We ran r2SCAN meta-GGA on a (110)-oriented film of Ta$_{4}$WRu intermetallic (thickness: approx. 9 Å) and found that its WF is 4.64 eV.

We ran DFT-LDA on the (110) surface of Zn2ZrF8 in C2/m (11.2 Å film) (remark: doubtful: it includes the strain energy of another functional's geometry) and found that its E$_{surf}$ is 0.90 J m-2.

We ran DFT-LDA on a scandium-for-niobium substitution ($\mathrm{Sc_{Nb}}$) in YNbSi (yttrium niobium silicide) in P4/nmm (sublattice concentration 1/8) and found that its electronic density of states near the Fermi level (within about 0.4 eV) is 0.834 states/eV per atom.

When the (110) facet of Cr$_{3}$CAs in Cmcm (film thickness 5.6 Å) is calculated with SevenNet-0 (machine-learned potential) (remark: not the ground state), the E$_{surf}$ is 1.86 J m-2.

When MnIn$_{2}$GeO$_{6}$ in R3 is calculated with DFT (PBEsol), the electronic density of states near the Fermi level (within about 0.4 eV) is 0.201 states/eV per atom, the spin polarization near E$_{F}$ is 96.09 % and the maximum spin magnetic moment on a single atom is 4.139 Bohr magnetons.

When the (010) facet of Ga$_{2}$AlB$_{2}$As$_{5}$ in Cm (film thickness 7.4 Å) is calculated with TM, the electron affinity χ is 4.27 eV.

When an indium-for-tin substitution ($\mathrm{In_{Sn}}$) in SnHg$_{3}$S$_{4}$ (tin mercury sulfide) in I$\bar{4}$2m (sublattice concentration 1/4) is calculated with WC (remark: doubtful: it includes the strain energy of another functional's geometry), the substitutional energy is -0.51 eV.

When a platinum-for-boron substitution ($\mathrm{Pt_{B}}$) in cubic BAs (sublattice concentration 1/27) is calculated with mBEEF (remark: doubtful: it includes the strain energy of another functional's geometry), the substitutional energy is 2.38 eV.

When a neutral fluorine vacancy defect ($\mathrm{Vac_{F}}$) (4-fold site) in KLi$_{2}$F$_{3}$ (potassium lithium fluoride) in I4/mmm (periodic cell with 54 atoms) is calculated with mBEEF, the net μ$_{spin}$ per cell is 1 Bohr magnetons and the maximum spin magnetic moment on a single atom is 0.016 Bohr magnetons.

We ran mTASK on the (100) surface of NaAgN2O4 in Fdd2 (9.6 Å film) and found that its E$_{vac}$ − E$_{VBM}$ is 5.28 eV.

We ran HSE06 hybrid DFT on CoFe$_{3}$PtNi$_{3}$ intermetallic in Cm and found that its electronic density of states near the Fermi level (within about 0.4 eV) is 0.341 states/eV per atom, its spin polarization near E$_{F}$ is -40.60 % and its maximum spin magnetic moment on a single atom is 3.293 Bohr magnetons.

We ran vdW-DF3-opt2 on trirutile-type MgBi$_{2}$O$_{6}$ and found that its calculated occupied-unoccupied gap is 0.070 eV.

We ran HSE06 hybrid DFT on the (10$\bar{1}$1) facet of Ti$_{6}$WO$_{12}$ (titanium tungsten oxide) in R$\bar{3}$ (film thickness 11.3 Å) (remark: doubtful: it includes the strain energy of another functional's geometry) and found that its E$_{surf}$ is 0.85 J m-2.

When the (10$\bar{1}$0) facet of SrAu$_{2}$In intermetallic in P6$_{3}$/mmc (film thickness 12.4 Å) is calculated with r²SCAN+SOC, the electronic density of states near the Fermi level (within about 0.2 eV) is 0.459 states/eV per atom.

When the (010) facet of TiNi$_{5}$ intermetallic in Cmmm (film thickness 21.1 Å) is calculated with MS-PBEl, the electronic density of states near the Fermi level (within about 0.2 eV) is 1.079 states/eV per atom.

In the lab, undoped BaTa2O6 (orthorhombic) shows a band gap of 4.1 eV. We ran DD-r²SCANH on a neutral oxygen vacancy defect ($\mathrm{Vac_{O}}$) (4-fold site) in BaTa$_{2}$O$_{6}$ (barium tantalum oxide) in P4/mmm (periodic cell with 36 atoms) (remark: doubtful: the moment doesn't fit the electron count, so bands are partly filled on this k-mesh) and found that its calculated largest eigenvalue gap in the neighborhood of the Fermi level is 2.033 eV, its calculated occupied-unoccupied gap is 0.000 eV, its net μ$_{spin}$ per cell is 1 Bohr magnetons and its maximum spin magnetic moment on a single atom is 0.151 Bohr magnetons.

When a titanium-for-scandium substitution ($\mathrm{Ti_{Sc}}$) in ScPt$_{2}$Zn$_{3}$ intermetallic in P6/mmm (sublattice concentration 1/6) is calculated with DFT (PBEsol) (remark: doubtful), the net μ$_{spin}$ per cell is 0.255 Bohr magnetons.

When a neutral hydrogen interstitial ($\mathrm{H_{i}}$) in RbNaTa$_{2}$O$_{6}$ (rubidium sodium tantalum oxide) in P4/mmm (30-atom simulation cell, with respect to the elemental phases) is calculated with SCAN (remark: doubtful: it includes the strain energy of another functional's geometry), the E$_{form}$ is 1.02 eV.

We ran HSE06 hybrid DFT on the (001) facet of ScGa$_{2}$AlO$_{6}$ (scandium gallium aluminum oxide) in C2/c (film thickness 5.2 Å) and found that its calculated minimum direct energy gap is 4.398 eV.

When La$_{2}$Y$_{2}$Ge$_{2}$O in I4/mmm is calculated with DFT (PBEsol) (remark: doubtful: the average over energy may be far from the value at the Fermi level itself, and can even change the other way), the electronic density of states near the Fermi level (within about 0.4 eV) is 0.756 states/eV per atom.

When In$_{3}$Al$_{2}$Sb$_{5}$ (indium aluminum antimonide) in Imm2 is calculated with HSEsol, the calculated minimum direct energy gap is 0.944 eV.

We ran HSE06 hybrid DFT on the (11$\bar{2}$0) facet of BaRh$_{2}$Zn intermetallic in R$\bar{3}$m (film thickness 6.6 Å) (remark: doubtful: it includes the strain energy of another functional's geometry) and found that its E$_{surf}$ is 1.01 J m-2.

We ran LAK on a neutral antimony vacancy defect ($\mathrm{Vac_{Sb}}$) in Al$_{3}$PAsSb in C222$_{1}$ (24-atom simulation cell, with respect to the elemental phases) (remark: doubtful: it includes the strain energy of another functional's geometry) and found that its E$_{form}$ is 3.57 eV.

We ran r2SCAN meta-GGA on the (100) surface of BaMg5Pt2 in Immm (10.8 Å film) and found that its WF is 3.30 eV.